Calculated properties

Calculations on the band of the umbrella of CH3 bonded to Si (12 modes per cell) on (101) surface of low cristobalite (SiO2) carrying 2.4 Me3SiO and 2.4 OH groups per nm² (supercell cross-section 1.6 nm²) with r2SCAN+rVV10 (remark: such values missed their lab check in r2SCAN+rVV10; one of several forms of this termination) yield an intensity-weighted band center in the harmonic approximation of 1264 cm^-1 and an ω_harm (D in place of H) of 1007 cm^-1.
Calculations on the band of the antisymmetric Si-H stretch of SiH3 bonded to Si (2 modes per cell) at the reacting site after the step SiH4(g) → SiH3* + H* (at an adatom and the nearest rest atom (bare Si and bare Si)) on clean Si(111)-2×2 with adatoms (1.5 nm² cell) with rev-vdW-DF2 (remark: the product may have lower forms) yield an intensity-weighted band center in the harmonic approximation of 2132 cm^-1.